First-principles data

hydroxylated m-ZrO2(-111) at a bridging OH coverage of 4.5 nm⁻², Cl atom (in HCl; bonded to H, and to Zr of the surface; accepting an H bond from O, donating an H bond to O) of reacted SOCl2 (split into OS (on O and Zr), HCl (with H from the slab, on Zr) and Cl (on Zr)), surface coverage 0.75 nm⁻² by PBEsol ΔSCF on r²SCAN+rVV10 geometries (remark: its lab check passed, but had no case like this; other products may be lower) → Cl 2p3/2 core-level binding energy (CLBE, from the surface's pre-adsorption vacuum level, aligned to one measured peak) 204.88 eV
adsorbate-free Ir(111), Cl atom (bonded to Ge, and to Ir of the surface; one of 3 alike) of intact adsorbed GeCl4, surface coverage 0.98 nm⁻² by r²SCAN ΔSCF on r²SCAN+rVV10 geometries (remark: its lab check passed, but had no case like this; partly dissociated, with a bond stretched by over 18%; at best metastable, as a reacted form is lower) → Cl 2p3/2 core-level binding energy relative to E_F (calibrated against one experimental peak) 197.83 eV